Computed values

RbRh(PO4)2 [C2/m, no. 12] by hybrid DFT (HSE06) -> computed band-gap energy 1.08 eV
ScPSe4 [C2/m, no. 12] by r2SCAN+rVV10 -> n(Sc 3d) per atom summed over filled states 1.6, n(P 3p) per atom summed over filled states 2.9, n(Se 4p) per atom summed over filled states 4.5, band center ε_4p − E_VBM of occupied Se states -2.31 eV
Li3Sc3ZrS8 [R-3m, no. 166] by hybrid DFT (HSE06) -> computed band-gap energy 2.22 eV
Cu2AgAu9 [P4/mmm, no. 123] by DFT (r2SCAN) -> computed band gap with SOC 0.00 eV
RhPtZn4Si2 [P-6m2, no. 187] by DFT (r2SCAN) -> ε_2^inter(0.5 eV) 26, ε_2^inter(0.75 eV) 9.9, ε_2^inter(1 eV) 5.8, ε_2^inter(1.25 eV) 8.8, ε_2^inter(1.5 eV) 11, ε_2^inter(2 eV) 14
Ag4MnTe4 [I-42m, no. 121] by hybrid DFT (HSE06) -> computed band-gap energy 0.00 eV
Y3Rh9In3Si2 [P-62m, no. 189] by DFT (r2SCAN) -> abs. cross section per particle volume (small sphere in water, 400–700 nm) 17 μm²/μm³, abs. cross section per particle volume (small sphere in water, 700–1350 nm) 4.9 μm²/μm³
Cs2Ce2SnS6 [C2/m, no. 12] by r2SCAN+rVV10 -> ΔE_f -1.64 eV atom⁻¹